| compound | system | theory | remark | relative electronic energy of the triplet (quintet = 0) [eV] |
|---|---|---|---|---|
| gaseous FeCl(CO)3⁺ | quintet, cation of: tricarbonylchloroiron | PBE0-D3(BJ)//ωB97X-D3(BJ) | - | 0.39 |
| gaseous V(OH) | name: hydroxovanadium | r²SCAN-D4//ωB97X-D3(BJ) | the triplet is spin-contaminated, so the true gap may differ much | 0.80 |
| gaseous WFCl2⁻ | quintet, anion of: dichlorofluorotungsten | ωB97M-V//ωB97X-D3(BJ) | a ground state's spin is unsure | 0.09 |
| gaseous CoCl2(SMe2)⁺ | quintet, cation of: dichloro(dimethyl sulfide)cobalt | B2GP-PLYP-D3(BJ)//ωB97X-D3(BJ) | the triplet is spin-contaminated, so the true gap may differ much; a ground state's spin is unsure | 0.39 |